Compound	Case	Method	Remark	Result
single N-for-O substitution in an amorphous InGaZnO$_4$ model obtained by cooling at 3 K ps⁻¹	mean over sites, Fermi level at the conduction band minimum, against ½N2 and ½O2	HSE06 (relaxed in HSE06)	a learned potential made the glass; not checked against measurements, and a related check on crystals missed	E$_{form}$, charge state +1 5.64 eV; E$_{form}$, charge state 0 4.69 eV; E$_{form}$, charge state -1 3.69 eV
H(ads) on Mo(110) predosed with Si to 14.3 atoms per nm²	1.12 nm² cell	optB88-vdW//rev-vdW-DF2	the same calculation in rev-vdW-DF2 missed its lab check on clean surfaces	formation energy referenced to gas-phase H$_2$ -0.31 eV; adsorption energy difference from the bare surface (positive if weaker) 0.36 eV
CHC adsorbed on Al-terminated Al3Ti(110)	-	rev-vdW-DF2	this method missed its lab check	E$_{form}$ using CH$_4$ gas and H$_2$ gas as references 2.94 eV
nitrogen incorporated in place of oxygen in an amorphous oxide of In, Ga and Zn in the atomic ratio 2:1:2	at an O site originally bonded to Ga at 1.90 Å, Zn at 2.05 Å, Zn at 2.05 Å, Zn at 2.05 Å, Fermi level at the conduction band minimum, against ½N2 and ½O2	HSE06 hybrid DFT	a learned potential made the glass; not checked against measurements, and a related check on crystals missed; a single hole may be bound too weakly; one site in one model	E$_{form}$, charge state 0 4.56 eV
CH$_3$N(CH)NH$_2$ adsorbed on the Ru(0001) surface	-	RPBE//rev-vdW-DF2	the same calculation in rev-vdW-DF2 missed its lab check	E$_f$ [CH$_4$(g)/NH$_3$(g)/H$_2$(g) reference] 3.97 eV
Ni(PF$_3$)$_2$ adsorbed on Ni-terminated δ-Ni$_2$Si(100) (axes b < a < c)	-	rev-vdW-DF2	this method missed its lab check; some starts fell apart, so it may be short-lived	formation energy w.r.t. Ni(s) + HF(g) + PH$_3$(g) + H$_2$(g) -5.05 eV
AlH2Cp adsorbed on Al-terminated RuAl(100)	-	optB88-vdW//rev-vdW-DF2	the same calculation in rev-vdW-DF2 missed its lab check	formation energy (against AlH2Cp(g)) -2.50 eV; formation energy E$_f$ with respect to solid aluminum and gaseous CH$_4$ and H$_2$ 3.90 eV
Ni(dmap) adsorbed on Al/Ni-terminated NiAl(110)	dmap: 1-dimethylamino-2-propoxide	rev-vdW-DF2	this method missed its lab check	formation energy referenced to solid Ni and gas-phase CH$_4$, H$_2$O, NH$_3$ and H$_2$ 3.44 eV
Ir(CH$_2$CHCHCH$_2$) adsorbed on the Ir(111) surface	-	optB88-vdW//rev-vdW-DF2	the same calculation in rev-vdW-DF2 missed its lab check	formation energy E$_f$ with respect to solid iridium and gaseous CH$_4$ and H$_2$ 3.68 eV
CHCHCHCHCC adsorbed on Si-terminated tetragonal WSi2(112)	-	rev-vdW-DF2	this method missed its lab check; the surface itself rearranges	E$_{form}$ using CH$_4$ gas and H$_2$ gas as references 7.03 eV
Ti(CH3)2 adsorbed on Si-terminated C54-TiSi2(111)	-	r2SCAN+rVV10//rev-vdW-DF2	the same calculation in rev-vdW-DF2 missed its lab check	formation energy E$_f$ with respect to solid titanium and gaseous CH$_4$ and H$_2$ 0.50 eV
Si(CH$_3$)(OH) adsorbed on the W(110) surface	-	rev-vdW-DF2	this method missed its lab check	ΔE$_{form}$ (ref. CH$_4$(g), SiH$_4$(g), H$_2$O(g), H$_2$(g)) -2.14 eV
CHCHC on Rh(111) with 4.0 preadsorbed N atoms per nm²	1.01 nm² cell	RPBE//rev-vdW-DF2	the same calculation in rev-vdW-DF2 missed its lab check on clean surfaces	E$_{form}$ using CH$_4$ gas and H$_2$ gas as references 4.58 eV; adsorption energy difference from the bare surface (positive if weaker) 0.35 eV
MoF on Si-terminated tetragonal MoSi$_2$(112)	-	RPBE//rev-vdW-DF2	the same calculation in rev-vdW-DF2 missed its lab check; some starts fell apart, so it may be short-lived	formation energy E$_f$ with respect to solid molybdenum and gaseous HF and H$_2$ -1.16 eV
N on O's site in amorphous In-Ga oxide (In:Ga = 1:5)	at an O site originally bonded to Ga at 1.85 Å, Ga at 1.90 Å, Ga at 1.91 Å, Fermi level at the conduction band minimum, against ½N2 and ½O2	r2SCAN meta-GGA	a learned potential made the glass; not checked against measurements, and a related check on crystals missed; a single hole may be bound too weakly; one site in one model	E$_{form}$, charge state 0 4.32 eV
a-In-Ga-O (In:Ga = 2:1) containing an F_i defect	at a site where it rests at charge -1 as a fluoride ion, with F bonded to In at 2.12 Å, In at 2.29 Å, In at 2.38 Å, Fermi level at the conduction band minimum, against ½F2	DD-PBE0	a learned potential made the glass; not checked against measurements; one site in one model	E$_{form}$, charge state -1 -3.14 eV
Mo((CH3)3CN)(N(CH3)2) adsorbed on Si-terminated Mo3Si(110)	-	optB88-vdW//rev-vdW-DF2	the same calculation in rev-vdW-DF2 missed its lab check	formation energy w.r.t. Mo(s) + CH$_4$(g) + NH$_3$(g) + H$_2$(g) 3.02 eV
CH3NCH adsorbed on Si-terminated MnP-type RhSi(011) (axes b < a < c)	-	RPBE//rev-vdW-DF2	the same calculation in rev-vdW-DF2 missed its lab check	E$_f$ [CH$_4$(g)/NH$_3$(g)/H$_2$(g) reference] 2.84 eV
interstitial H near the interface of nitrided SiO2 on 4H-SiC(11-20)	5.3 Å into the 4H-SiC from interface 2, bonded to 1 C + 1 Si at charge +1, bonded to 4 Si at charge -1, Fermi level at the VBM of 4H-SiC, against H2 molecules	HSE06 hybrid DFT	one site in one model; not checked against measurements	E$_{form}$(q = +1) 0.57 eV; E$_{form}$(q = 0) 2.99 eV
OSiO* on Si-terminated NbSi$_2$(10$\bar{1}$2)	-	rev-vdW-DF2	this method missed its lab check	E$_f$ [H$_2$O(g)/SiH$_4$(g)/H$_2$(g) reference] -2.77 eV
interstitial H near the interface of SiO$_2$ on Si$_{0.5}$Ge$_{0.5}$(001) strained to Si	0.4 Å into the amorphous SiO2 from interface 1, bonded to 1 Si at charge +1, bonded to 1 Si at charge -1, Fermi level at the VBM of Si0.5Ge0.5, against H2 molecules	HSE06 hybrid DFT	one site in one model; not checked against measurements	E$_{form}$(q = +1) -0.06 eV
substitutional Cl on the O site in amorphous In-Zn-O (In:Zn = 5:1)	at an O site originally bonded to Zn at 2.04 Å, In at 2.27 Å, In at 2.32 Å, In at 2.43 Å, In at 2.53 Å, Fermi level at the conduction band minimum, against ½Cl2 and ½O2	HSE06 hybrid DFT	a learned potential made the glass; not checked against measurements; one site in one model	E$_{form}$, charge state +1 0.97 eV; E$_{form}$, charge state -1 3.26 eV
interstitial O$_2$ in amorphous InGaZnO_x (In:Ga:Zn = 1:1:2)	at a site beside a void where it rests at charge 0 as a triplet O2 molecule, with O bonded to no metal, and O bonded to no metal, Fermi level at the conduction band minimum, against O2 gas	HISS	a learned potential made the glass; not checked against measurements, and a related check on crystals missed; without dispersion; one site in one model	E$_{form}$, charge state 0 0.37 eV; E$_{form}$, charge state -1 -0.33 eV; E$_{form}$, charge state -2 -1.16 eV
CH3CH2CH2C adsorbed on Al-terminated θ-CuAl2(001)	-	optB88-vdW//rev-vdW-DF2	the same calculation in rev-vdW-DF2 missed its lab check	E$_{form}$ using CH$_4$ gas and H$_2$ gas as references 2.46 eV